{"compound": "a-SiO₂ (4.1 OH/nm²)", "system": "band of the Si-O stretch of OH bonded to Si (mixed with the motion of the slab's own bonds; the lower in wavenumber of 2 such; 4 modes per cell) at the reacting site before the step O-H* + SiMe3(OEt) → O-SiMe2(OEt)* + CH4, supercell cross-section 1.5 nm²", "method": "PBEsol", "remark": "not checked against measurements; one small patch, and a learned potential made the glass; rough, from few k-points", "total in-plane IR intensity per cell (both components added) [km/mol]": 580}
{"compound": "In-Ga-Zn oxide (amorphous, 2:1:3 metal atomic ratio)", "system": "Zn atom (bonded to 4 O; 3.73 Å from the defect) at an O vacancy (charge +2; the missing O was bonded to 2 In and 2 Zn; nearest metals Zn at 2.1 Å, In at 2.3 Å, In at 2.3 Å, Zn at 2.4 Å and Zn at 3.5 Å)", "method": "LAK on r²SCAN geometries", "remark": "such values missed their lab check; a learned potential made the glass", "C_Q(⁶⁷Zn) [MHz]": -18.3}
{"compound": "trinickel silicide", "space_group": "Pm-3m", "system": "Mo diffusion via vacancies, Ni sublattice, paired with V_Ni, rich limits at the elemental references or the onset of spontaneous vacancy formation, other compounds not considered", "method": "optB86b-vdW on r²SCAN geometries", "remark": "the same calculation in r2SCAN missed its lab check; an upper bound; diffusion in real samples may be far faster", "activation energy of diffusion with equilibrium vacancies, Ni-rich [eV]": 2.27, "activation energy of diffusion with equilibrium vacancies, Si-rich [eV]": 1.67}
{"compound": "acetylacetone (enol) adsorbed on hydroxylated monoclinic ZrO2(001), with 7.5 bridging OH per nm²", "system": "coverage 0.93 per nm², reacted: split into C5H7O2 (on Zr) and H (on O), 1 O-H bond opened", "method": "RPBE-D3//r²SCAN+rVV10", "remark": "not checked against measurements; other products may be lower", "reaction energy for chemisorption from the gas, with reaction at the surface (negative = exothermic) [eV]": -0.91}
{"compound": "amorphous InGaZnO₄ generated with a cooling rate of 3 K/ps", "system": "In atom (bonded to 6 O; 3.95 Å from the defect) at an O vacancy holding one H (charge -1; as H on metal; the missing O was bonded to 1 In, 1 Ga and 1 Zn; nearest metals Ga at 1.6 Å, In at 1.9 Å, Zn at 1.9 Å, Ga at 3.2 Å and In at 3.5 Å)", "method": "r2SCAN", "remark": "such values missed their lab check, which had only other elements; a learned potential made the glass; metals trap two of the electrons, and in HSE06 such forms are almost never as stable as charge +1; includes a lasting rearrangement of the glass; the sign means little, as η is near 1", "¹¹⁵In NQCC (C_Q) [MHz]": 111, "EFG tensor asymmetry": 0.98}
{"compound": "indium phosphide", "space_group": "F-43m", "system": "Se_P at the In core of the 90° Shockley partial dislocation, Burgers vector 1/6⟨112⟩, line along ⟨110⟩, glide plane (111), core structure: glide set, with the double-period reconstruction, one defect per 16.7 Å of line", "method": "r2SCAN", "Se nearest-neighbour distance at the dislocation core (q = +1) [Å]": 2.69, "net atomic charge of Se at the dislocation core from Löwdin population analysis, charge state +1 [e]": -0.20, "distance of the lowest-energy site from the dislocation core centre, charge state +1 [Å]": 0.6, "Voronoi excess volume, before segregation, of its most favourable core site at charge +1 [%]": 0.6}
{"compound": "surface decomposition of AlH(CH₃)* to Al(CH₃)* + H* on the Al termination of Ni₂Al₃(10-11)", "method": "r²SCAN+rVV10//rev-vdW-DF2", "remark": "the same calculation in rev-vdW-DF2 missed its lab check", "reaction barrier measured from the adsorbed reactant [eV]": 0.27}
{"compound": "amorphous In-Ga-Zn oxide (In:Ga:Zn = 3:1:1)", "system": "In atom (bonded to 5 O; 3.95 Å from the defect) at interstitial H (charge -1; as a hydroxyl; nearest metals Zn at 2.6 Å, In at 2.9 Å, In at 2.9 Å, Ga at 3.0 Å and In at 3.1 Å)", "method": "HSE06 on r²SCAN geometries", "remark": "such values missed their lab check, which had only other elements; a learned potential made the glass; it may ionize in a larger cell; metals trap two of the electrons, and in HSE06 such forms are almost never as stable as charge +1", "¹¹⁵In NQCC (C_Q) [MHz]": 77}